Computed values

formula & system & functional & remark & stable charge state q at EF = EV (Si0.75Ge0.25) [e] & most stable defect charge when the Fermi energy is at the bottom of the Si0.75Ge0.25 conduction band [e] \\
\hline
H interstitial near the interface between HfO2/SiO2 and Si0.75Ge0.25(001) strained to Si & 6.6 Å into the Si0.75Ge0.25 from interface 4, the lower (001) face of Si0.75Ge0.25 against SiO2, bonded to 2 Si at charge +1, bonded to 1 Si at charge -1 & DFT (r2SCAN) & one site in one model; shallow levels aren't counted & 1 & -1 \\
interstitial H near the interface of SiO2 on Si0.75Ge0.25(001) strained to Si & 0.9 Å into the Si0.75Ge0.25 from interface 2, bonded to 2 Si at charge +1, bonded to 1 Si at charge -1 & hybrid DFT (HSE06) & one site in one model; shallow levels aren't counted & 1 & -1 \\
Si vacancy near the interface of coherently strained Si0.75Ge0.25 on a Si(001) substrate & 4.8 Å into the Si0.75Ge0.25 from interface 1, at a site bonded to 4 Si & TASK & one site in one model; shallow levels aren't counted; a nearby site is lower; a lower state of another sort isn't counted; includes a wider rearrangement of the stack & 0.00 & -2 \\